Calculated properties

rutile tin dioxide, Ir on the Sn site (Ir_Sn), charge +2, spin 1/2, about D2h symmetry, nucleus: Sn with 6 O at 2.04 to 2.16 Å, 3.75 Å from the atom with the most spin, mean of 4 alike
functional: PBEsol on HSE06 geometries
remark: the isotropic part lacks core polarization
isotropic ¹¹⁹Sn hyperfine coupling a: 14.6 MHz
axial ¹¹⁹Sn hyperfine coupling b (A∥ = a + 2b): 0.40 MHz